| formula | symmetry | method | spontaneous polarization [μC/cm2] |
|---|---|---|---|
| cubic Sr6ZrO8 (strontium zirconium oxide) | No. 225 | r²SCAN, at 0 K, by one route | 0 |